Within r²SCAN on r²SCAN+rVV10 geometries, a surface Ru atom (bonded to 9 Ru, and to Cl of the adsorbate; level with the adsorbate-free surface's top heavy atom; one of 4 alike) beside the adsorbed product of the step WCl5 → WCl4* + Cl* on Ru(0001) (clean surface) (coverage 0.99 per nm²) (remark: the product may have lower forms) is found to have a ground-state Bader charge of Ru of 0.10 e, a Bader charge of Ru with the core hole (hole charge included) of -0.19 e and a full span of initial-state Ru 3d5/2 XPS shifts within the set of like atoms (highest − lowest) of 0.07 eV.